PbSnS2 (P21/m), temperature: 600, bands: hse06, carriers: electrons, doping: 19 | r²SCAN's bands fitted to HSE06's (with spin-orbit coupling) | energy gap Eg of the band structure used, at the HSE06+SOC level: 1.08 eV
MoSeTe (No. 164), temperature: 900, bands: hse06, carriers: electrons, doping: 19 | r²SCAN's bands fitted to HSE06's (with spin-orbit coupling) | energy gap Eg of the band structure used, at the HSE06+SOC level: 0.93 eV
CuScOSe (P4/nmm), temperature: 600, bands: hse06, carriers: holes, doping: 21 | r²SCAN's bands fitted to HSE06's (with spin-orbit coupling) | energy gap Eg of the band structure used, at the HSE06+SOC level: 2.20 eV
C₃₉Si₄₁ (No. 81), temperature: 900, bands: hse06, carriers: holes, doping: 19 | r²SCAN's bands fitted to HSE06's (with spin-orbit coupling) | energy gap Eg of the band structure used, at the HSE06+SOC level: 1.82 eV
Cd₂HgMg₃Sb₁₂ (No. 5), temperature: 600, bands: hse06, carriers: holes, doping: 19 | r²SCAN's bands fitted to HSE06's (with spin-orbit coupling) | energy gap Eg of the band structure used, at the HSE06+SOC level: 0.78 eV
TlScSe2 (R-3m), temperature: 900, bands: hse06, carriers: electrons, doping: 19 | r²SCAN's bands fitted to HSE06's (with spin-orbit coupling) | energy gap Eg of the band structure used, at the HSE06+SOC level: 0.92 eV
BiNSr₃ (No. 194), temperature: 600, bands: hse06, carriers: holes, doping: 19 | r²SCAN's bands fitted to HSE06's (with spin-orbit coupling) | energy gap Eg of the band structure used, at the HSE06+SOC level: 0.76 eV
Pb₂SSe (No. 166), temperature: 600, bands: hse06, carriers: holes, doping: 19 | r²SCAN's bands fitted to HSE06's (with spin-orbit coupling) | energy gap Eg of the band structure used, at the HSE06+SOC level: 0.24 eV
NaSbSnZn (No. 19), temperature: 600, bands: hse06, carriers: holes, doping: 19 | r²SCAN's bands fitted to HSE06's (with spin-orbit coupling) | energy gap Eg of the band structure used, at the HSE06+SOC level: 0.36 eV
CsGeSb₃Sn₂ (No. 62), temperature: 900, bands: hse06, carriers: electrons, doping: 19 | r²SCAN's bands fitted to HSE06's (with spin-orbit coupling) | energy gap Eg of the band structure used, at the HSE06+SOC level: 0.62 eV
Ga₂Se₅ (No. 34), temperature: 900, bands: hse06, carriers: holes, doping: 19 | r²SCAN's bands fitted to HSE06's (with spin-orbit coupling) | energy gap Eg of the band structure used, at the HSE06+SOC level: 1.99 eV
CdSbAs (I212121), temperature: 600, bands: hse06, carriers: holes, doping: 19 | r²SCAN's bands fitted to HSE06's (with spin-orbit coupling) | energy gap Eg of the band structure used, at the HSE06+SOC level: 0.46 eV
CdHgTe₂ (No. 122), temperature: 600, bands: hse06, carriers: holes, doping: 19 | r²SCAN's bands fitted to HSE06's (with spin-orbit coupling) | energy gap Eg of the band structure used, at the HSE06+SOC level: 0.43 eV
PbSn3Se4 (P21/m), temperature: 900, bands: hse06, carriers: electrons, doping: 19 | r²SCAN's bands fitted to HSE06's (with spin-orbit coupling) | energy gap Eg of the band structure used, at the HSE06+SOC level: 1.01 eV
Ca₂Ni₃O₈ (No. 12), temperature: 600, bands: hse06, carriers: holes, doping: 19 | r²SCAN's bands fitted to HSE06's (with spin-orbit coupling) | energy gap Eg of the band structure used, at the HSE06+SOC level: 2.49 eV
BiSeTeTl (No. 160), temperature: 300, bands: hse06, carriers: holes, doping: 19 | r²SCAN's bands fitted to HSE06's (with spin-orbit coupling) | energy gap Eg of the band structure used, at the HSE06+SOC level: 0.21 eV
BaS₃Sn (No. 62), temperature: 900, bands: hse06, carriers: holes, doping: 19 | r²SCAN's bands fitted to HSE06's (with spin-orbit coupling) | energy gap Eg of the band structure used, at the HSE06+SOC level: 1.71 eV
stannite Cu2ZnSiTe4 (I-42m), temperature: 600, bands: hse06, carriers: electrons, doping: 19 | r²SCAN's bands fitted to HSE06's (with spin-orbit coupling) | energy gap Eg of the band structure used, at the HSE06+SOC level: 0.92 eV
CsSnSb (P3m1), temperature: 600, bands: hse06, carriers: holes, doping: 19 | r²SCAN's bands fitted to HSE06's (with spin-orbit coupling) | energy gap Eg of the band structure used, at the HSE06+SOC level: 0.27 eV
CaPbSnTe₃ (No. 44), temperature: 600, bands: hse06, carriers: holes, doping: 19 | r²SCAN's bands fitted to HSE06's (with spin-orbit coupling) | energy gap Eg of the band structure used, at the HSE06+SOC level: 0.74 eV
AlBiTe (No. 62), temperature: 600, bands: hse06, carriers: electrons, doping: 19 | r²SCAN's bands fitted to HSE06's (with spin-orbit coupling) | energy gap Eg of the band structure used, at the HSE06+SOC level: 0.74 eV
As₂BaCe (No. 166), temperature: 600, bands: hse06, carriers: holes, doping: 19 | r²SCAN's bands fitted to HSE06's (with spin-orbit coupling) | energy gap Eg of the band structure used, at the HSE06+SOC level: 0.92 eV
Cu₃S₂Tl (No. 14) | r²SCAN's bands fitted to HSE06's (with spin-orbit coupling) | energy gap Eg of the band structure used, at the HSE06+SOC level: 1.05 eV
BaAgSb (P63/mmc), temperature: 900, bands: hse06, carriers: holes, doping: 19 | r²SCAN's bands fitted to HSE06's (with spin-orbit coupling) | energy gap Eg of the band structure used, at the HSE06+SOC level: 0.36 eV
In₂S₂Te₃ (No. 12), temperature: 300, bands: hse06, carriers: electrons, doping: 19 | r²SCAN's bands fitted to HSE06's (with spin-orbit coupling) | energy gap Eg of the band structure used, at the HSE06+SOC level: 1.20 eV
CoPaPb (No. 216), temperature: 900, bands: hse06, carriers: holes, doping: 19 | r²SCAN's bands fitted to HSE06's (with spin-orbit coupling) | energy gap Eg of the band structure used, at the HSE06+SOC level: 0.60 eV
scheelite-type LuO₄V (No. 88) | r²SCAN's bands fitted to HSE06's (with spin-orbit coupling) | energy gap Eg of the band structure used, at the HSE06+SOC level: 4.17 eV
GaRbSb₄ (No. 62), temperature: 300, bands: hse06, carriers: holes, doping: 19 | r²SCAN's bands fitted to HSE06's (with spin-orbit coupling) | energy gap Eg of the band structure used, at the HSE06+SOC level: 0.79 eV
Ba₂MgSb₃Y (No. 194), temperature: 600, bands: hse06, carriers: electrons, doping: 19 | r²SCAN's bands fitted to HSE06's (with spin-orbit coupling) | energy gap Eg of the band structure used, at the HSE06+SOC level: 0.29 eV
Ge₂PbSnTe₄ (No. 160), temperature: 900, bands: hse06, carriers: electrons, doping: 19 | r²SCAN's bands fitted to HSE06's (with spin-orbit coupling) | energy gap Eg of the band structure used, at the HSE06+SOC level: 0.51 eV
Ag2MgGeSe4 (I-42m), temperature: 900, bands: hse06, carriers: holes, doping: 19 | r²SCAN's bands fitted to HSE06's (with spin-orbit coupling) | energy gap Eg of the band structure used, at the HSE06+SOC level: 1.13 eV
ZnTeO4 (P2/c) | r²SCAN's bands fitted to HSE06's (with spin-orbit coupling) | energy gap Eg of the band structure used, at the HSE06+SOC level: 2.72 eV